DFT results

OH-terminated m-HfO2(001) (7.6 bridging OH nm⁻²), Hf atom (in Cl2HHfO; bonded to O and 2 Cl, and to 3 O of the surface) of the adsorbed product of the step O-HfCl3* + H2O → O-HfCl2(OH)* + HCl (earlier: HfCl4 binds at O-H and loses Cl as HCl), coverage 0.95 per nm² | r2SCAN on r2SCAN+rVV10 geometries (remark: the product may have lower forms) | initial-state Bader charge of Hf (no core hole): 2.58 e | Bader charge on core-ionised Hf, counting the hole's positive charge: 2.68 e | screening electrons gained by the adsorbate with the core hole (Bader count, which overstates charge transfer): 0.42